Computed values

At the DFT-PBEsol level, MgY2Te4 (I4_1/amd) shows a cell length a of 8.781 angstrom and a unit-cell parameter c of 12.39 angstrom.

According to DFT-r2SCAN, CaNi3Cu2 (P6/mmm) has a cell length a of 4.907 angstrom and a unit-cell parameter c of 3.952 angstrom.

At the DFT-r2SCAN level, substitutional mercury on the aluminum site (Hg(Al)) (8-fold site) in Rh2PdAl3 (P4/mmm) (16.7% Hg doping) shows a cell length a of 2.952 angstrom, a unit-cell parameter c of 9.813 angstrom, an average of the 8 shortest interatomic distances from the doping site of 2.782 angstrom and a volumetric strain based on volume per atom of 5.020 %.

According to DFT-r2SCAN, Bi substituting for Pb in Pb3Zn3V2TeO14 (P321) (1 in 6) has a cell length a of 8.588 angstrom, a unit-cell parameter c of 5.206 angstrom, an average of the 2 shortest interatomic distances from the doping site of 2.295 angstrom and a volumetric strain based on volume per atom of -0.764 %.